{"compound": "SrLaFeWO6", "space_group": "P21/m, No. 11", "method": "r2SCAN+U", "shear modulus μ [GPa]": 60, "modulus of elasticity [GPa]": 157}
{"compound": "β-tellurium(VI) oxide", "method": "r2SCAN+rVV10", "shear modulus μ [GPa]": 117, "modulus of elasticity [GPa]": 265}